[r²SCAN] Ca7NbSi4O17F in Pc: gap slope with pressure = 19.8 meV/GPa, computed gap slope with log volume = -2.01 eV, computed least direct gap slope with log volume = -1.94 eV, hydrostatic bulk modulus = 102 GPa
[r²SCAN] Cu2Pt5Rh2 in C2/m, #12: states at the Fermi level = 1.17 per eV per atom
[r²SCAN] Li3Ni2H7 in I4/mmm: states at the Fermi level = 0.036 per eV per atom
[r²SCAN] PdZr2Sb3 in P-4m2, #115: wavelength (dip in reflectance) = 470 nm, reflectance (dip in reflectance) = 44 %